Computed values

We ran spin-polarised G0W0@HSE06 (with r2SCAN+U's spin-orbit coupling added) on V4MgO10 [Amm2] (start: HSE06) and found that its SOC-corrected G₀W₀ bandgap (HSE06 starting point) is 2.47 eV, its conduction band edge spin splitting (HSE06+G0W0 with SOC) is 0.00 eV and its separation between the CBM and the lowest empty d state in spin-orbit-corrected one-shot GW starting from HSE06 is 0.00 eV.

When Fe9O10 [P-1] (start: HSE06) is calculated with spin-polarised G0W0@HSE06 (with PBEsol+U's spin-orbit coupling added), the SOC-corrected G₀W₀ bandgap (HSE06 starting point) is 1.61 eV, the conduction band edge spin splitting (HSE06+G0W0 with SOC) is 0.91 eV and the separation between the CBM and the lowest empty d state in spin-orbit-corrected one-shot GW starting from HSE06 is 0.00 eV.